Calculated properties

tetragonal Ga4SnSb2Te (No. 121) was studied in r²SCAN+rVV10, where its lattice contribution to the thermal conductivity at room temperature, maximized over direction (Boltzmann equation, r2SCAN functional) equals 14.80 W/m·K.
L12 MnNi3 (No. 221) (transition: Curie) was studied in r²SCAN linear response, where its MFA Curie temperature from linear-response Jij equals 1801 K, its Curie-Weiss temperature from linear response equals 1801 K and its width of the magnon spectrum calculated by linear response equals 242 meV.
Within r2SCAN, a (001) slab of tetragonal Pd2Ag2Al intermetallic (No. 139) is found to have a specific surface energy of 0.99 J/m^2.
Within r2SCAN, orthorhombic La2PtGa intermetallic (No. 38) is found to have a formation enthalpy of -0.92 eV atom⁻¹.
CrBr3 (P63/mcm) (temperature: 300, mass of: Cr, mass: 96.0) was studied in Boltzmann equation in r²SCAN+U+rVV10, with Cr's mass set to 96 (remark: without scattering by spins), where its directionally averaged κL at room temperature from the r2SCAN+U phonon BTE with one element's mass altered equals 5.51 W/m·K, its phonon thermal conductivity κph in the best heat-conducting direction at room temperature with the mass of one atomic species altered (Boltzmann transport, r2SCAN with a Hubbard U correction) equals 15.06 W/m·K, its r2SCAN+U BTE phonon thermal conductivity κph in the direction of poorest heat conduction at room temperature, with one element's atomic mass changed equals 0.74 W/m·K, its lattice thermal conductivity anisotropy ratio κ_max/κ_min at room temperature (BTE, r2SCAN+U, one element's mass changed) equals 20.41, its mean lattice thermal conductivity κl at room temperature with all elements monoisotopic and one assigned a different mass (Boltzmann transport, r2SCAN with a Hubbard U) equals 5.65 W/m·K and its a-axis phonon thermal conductivity κph at room temperature (Boltzmann transport, r2SCAN with Hubbard U, one element's mass artificially changed) equals 0.74 W/m·K.
monoclinic silver cadmium gallium sulfide AgCd2GaS4 (No. 8) was studied in HSE06, where its formation enthalpy equals -0.65 eV atom⁻¹.
baddeleyite-type niobium oxynitride was studied in a calculation of effective masses (r²SCAN on HSE06's structure, without spin-orbit coupling), where its conduction-band density of states effective mass equals 1.32 m_e, its valence-band DOS effective mass equals 2.98 m_e, its average hole effective mass equals 1.44 m_e, its minimum CB to CB+1 separation ΔE_min around the CBM equals 0.32 eV, its lightest principal electron mass equals 1.09 m_e and its maximum directional electron effective mass equals 1.73 m_e.
tetragonal MnCo2Ga3 intermetallic (No. 123) was studied in r2SCAN, where its spectral width of the hyperbolic region equals 0.00 eV, its CIE 1976 a,b chroma equals 3, its lightness L* equals 74.2, its colour coordinate a* equals 0.00, its CIE 1976 colour parameter b* equals 3 and its minimum plasma frequency over polarization directions equals 3.27 eV.
Within r²SCAN+rVV10, Zn4Te3Se (P-43m) is found to have a magnetic moment per atom of 0.00 μ_B/atom.
Within r²SCAN+DMFT at 600 K with a fixed double counting, CaCu5-type lanthanum pentanickel (No. 191) (double counting: fixed, kelvin: 600, wavelength: 250) is found to have an Eg from paramagnetic DMFT optics of 0.0 eV, a DMFT reflectance at 250 nm of 50 %, an optical absorption coefficient α at λ = 250 nm (DMFT) of 115.1 per μm, a DMFT optical spectral weight below 0.5 eV relative to band theory of 87 %, a DMFT-calculated solar-weighted absorptance of the optically smooth metal of 37 % and a light transmittance τv (metal film, thickness 10 nm, DMFT) of 22 %. Experimentally, LaNi5 (Haucke compound, P6/mmm) has a band gap of 0 eV (a metal, no gap).
Th2S3-type titanium sesquioxide was studied in r²SCANh, where its magnetic moment per atom equals 0.00 μ_B/atom.
Rb3BiO3 (P213) was studied in r²SCAN+rVV10, where its formation enthalpy equals -1.52 eV atom⁻¹.
Within HSEsol, tetragonal ordered Mg0.8Cd0.2Te (No. 82) is found to have a static dielectric constant of 7.7.
monoclinic cesium beryllium oxide Cs2BeO2 (No. 14) was studied in r2SCAN, where its interband spacing to the next-higher band at the electron band edge equals 1.06 eV, its minimum splitting between the top two valence bands near the VBM equals 0.00 eV, its hole effective mass in the lightest direction equals 3.76 m_e, its highest hole effective mass in any crystal direction equals 21.39 m_e, its magnitude of the exchange splitting of the valence band edge equals 0.00 eV and its splitting between the top two valence bands at the VBM equals 0.02 eV.
ZnTiN2 (Pna21) was studied in HSE06, where its calculated minimum vertical gap between the valence and conduction bands equals 3.97 eV.
triclinic terbium copper oxide Tb3CuO6 (No. 2) was studied in r²SCAN+U, where its shear modulus μ equals 65 GPa and its modulus of elasticity equals 171 GPa.
Ag2CuFeO4 (C2/m) was studied in r²SCAN+U, where its maximum magnetic moment on an individual atom equals 3.78 Bohr magnetons, its saturation magnetisation μ_0M_s equals 0.07 T, its spin polarization ratio at the Fermi energy (absolute value) equals 56 % and its energy of the lowest non-ferromagnetic order relative to the ferromagnetic state equals -14 meV per magnetic atom.
Within r2SCAN, rhombohedral dysprosium copper sulfide DyCu3S3 (No. 148) (remark: 4f moments left out) is found to have a magnetic moment per atom of 0.00 μ_B/atom.
Within r²SCAN+rVV10, rhombohedral Bi2GeS4 (No. 166) is found to have a density of 6.05 g/cm^3, an energy relative to competing phases of 68 meV per atom and a cohesive energy (E_coh) of 3.41 eV atom⁻¹.
Within r2SCAN, MgZnPtO4 (Imma) is found to have a V/N of 11.0 A^3/atom.
orthorhombic Ba5(BO3)3(CN) (No. 20) was studied in r2SCAN, where its calculated E_gap equals 3.85 eV.
Within r²SCAN, harmonic, Cu2ZnSiSe2S2 (C2) (element: Zn) is found to have a lowest zone-center optical phonon frequency from r2SCAN (imaginary modes shown as negative) of 73 1/cm, a highest Γ-point phonon frequency without LO-TO splitting (r2SCAN) of 479 1/cm, a r2SCAN frequency of the softest cell-doubling mode (imaginary shown as negative) of 56 1/cm, a largest-magnitude imaginary frequency in the r2SCAN phonon spectrum (shown as negative, 0 if none) of 0 1/cm, an ω_max (r2SCAN) of 501 1/cm and a mean phonon wavenumber at the r²SCAN level of 205 1/cm.
Within G0W0@r²SCAN, trigonal barium magnesium antimonide BaMg2Sb2 (No. 164) is found to have a calculated minimum direct gap minus fundamental gap from G0W0, excluding exciton binding of 0.71 eV.
holmium titanate pyrochlore was studied in HSE06 (remark: 4f levels left out), where its calculated E_gap equals 4.48 eV.